compound; symmetry; case; theory; remark; surface energy [J/m²]
MgNi2In4; R-3m; (10-11) surface, 11.1 Å film; r²SCAN; -; 0.90
Hf4AuGeN2(11-20) surface; P-6m2; thickness t = 6.4 Å; GGA-PBEsol; -; 1.96
Co4PdNi(010) surface; Amm2; thickness t = 7.6 Å; HSE; doubtful: it includes the strain energy of another functional's geometry; 1.22
MgZn2S2Se(100) surface; Imm2; thickness t = 9.7 Å; rev-vdW-DF2; doubtful: it includes the strain energy of another functional's geometry; 0.56
MgLaIrGe2(100) surface; I-4m2; thickness t = 10.4 Å; r2SCAN+SOC; doubtful: it includes the strain energy of another functional's geometry; 1.34
MgNi6In5(100) surface; C2/m; thickness t = 19.6 Å; r²SCAN; -; 1.08
LiVTiSe4(010) surface; Cm; thickness t = 3.5 Å; r²SCAN; doubtful: it includes the strain energy of another functional's geometry; 0.27
Zr2Ag3(100) surface; P4/nmm; thickness t = 3.5 Å; HSE; doubtful: it includes the strain energy of another functional's geometry; 1.62
Ba2PtAl2; R-3m; (11-20) surface, 8.6 Å film; HSE; doubtful: it includes the strain energy of another functional's geometry; 0.63
Sr4Ca3Au2(010) surface; C2/m; thickness t = 8.3 Å; PET-MAD-S 1.6 (machine-learned potential); -; 0.50
SrCeN2(10-10) surface; R-3m; thickness t = 10.4 Å; r2SCAN+D3(BJ); -; 2.16
Hf4InC2Sb(11-20) surface; P-6m2; thickness t = 5.0 Å; r2SCAN+SOC; doubtful: it includes the strain energy of another functional's geometry; 2.04
PdCu2; I4/mmm; (001) surface, 13.4 Å film; LDA; doubtful: it includes the strain energy of another functional's geometry; 2.11
Li3NdBi2; P-3m1; (10-10) surface, 4.0 Å film; PBEsol+SOC; -; 0.84
Sc2Rh6B(111) surface; Fm-3m; thickness t = 13.7 Å; r2SCAN+SOC; doubtful: it includes the strain energy of another functional's geometry; 2.28
RuP3(001) surface; P-1; thickness t = 10.9 Å; HSE; doubtful: it includes the strain energy of another functional's geometry; 2.02
Pd6AgZn2(010) surface; Fmmm; thickness t = 10.9 Å; HSE; doubtful: it includes the strain energy of another functional's geometry; 1.39
In6Al7(10-11) surface; R-3m; thickness t = 9.5 Å; PET-MAD-S 1.6 (machine-learned potential); -; 0.60
Hf3RhCo2(010) surface; Cmmm; thickness t = 13.4 Å; GGA-PBEsol; -; 1.93
Pd2Te3; R-3m; (11-20) surface, 6.0 Å film; GGA-PBEsol; -; 0.67
YbFe4Ge2(100) surface; P42/mnm; thickness t = 3.5 Å; SevenNet-l3i5 (machine-learned potential); -; 1.36
MoNi4(100) surface; I4/m; thickness t = 11.3 Å; SevenNet-l3i5 (machine-learned potential); -; 2.56
Au5Al(10-10) surface; P-62m; thickness t = 8.6 Å; EAM (force field); -; 1.16
ScAgSn(11-20) surface; P-6m2; thickness t = 7.0 Å; vdW-DF; doubtful: it includes the strain energy of another functional's geometry; 0.91
Pd6Sn2Si; P-62m; (10-10) surface, 6.0 Å film; GGA-PBEsol; -; 1.40
Ta4Mn(110) surface; I4/m; thickness t = 10.2 Å; MACE-MPA-0 (machine-learned potential); -; 2.40
Ta4C2N(11-20) surface; R-3m; thickness t = 4.7 Å; MACE-MPA-0 (machine-learned potential); -; 2.71
Ca4Ag2InGa(11-20) surface; R-3m; thickness t = 13.0 Å; r²SCAN; -; 0.70
indium(II) iodide(001) surface; Pnna; thickness t = 16.6 Å; r2SCAN+SOC; doubtful: it includes the strain energy of another functional's geometry; 0.04
CsScMnBr6(11-20) surface; P312; thickness t = 13.6 Å; r²SCAN; -; 0.15
Cd2STe(010) surface; Pmc21; thickness t = 15.0 Å; LDA; doubtful: it includes the strain energy of another functional's geometry; 0.41
NaMn3O6(100) surface; C2/m; thickness t = 9.4 Å; r²SCAN; doubtful: it includes the strain energy of another functional's geometry; 0.98